Computed values

With HSE, we obtain for Cd4SbAsBr2 (I-4, no. 82) (same cell size and shape as Cd4SbAsI2) a calculated band gap of 1.2 eV. Calculations on In2AlGaB2P6 (P1) with TASK yield a calculated band gap of 1.1 eV. Calculations on In3PSb2 (Imm2, no. 44) with HSE yield a calculated band gap of 0.4 eV. With HISS, we obtain for Cs2MgI2Cl2 (I4/mmm, no. 139) (uniaxial [100] strain of -1.5%) a calculated band gap of 5.0 eV.